DFT results

r2SCAN predicts that a (11$\bar{2}$0) slab of In$_{3}$P$_{2}$As (P3m1) (4.2 Å slab) has a surface energy γ of 0.5 J/m².
optB88-vdW gives a neutral vacant nitrogen site (site 1 of 2) in β-Si$_{3}$N$_{4}$ (cell size N$_{atoms}$ = 28) a net spin magnetic moment per cell of 0.999 μ_B and a largest local magnetic moment (spin contribution) of 0.104 μ_B.
HSE06@PBE gives γ-Y2Si2O7 (P21/c) a computed E$_{g}$^dir of 6.843 eV.
PBEsol gives molybdenum-site tungsten (site 3 of 3) in MoTiN$_{2}$ (C2/m) (site fraction 1/8) a substitutional energy of 0.3 eV.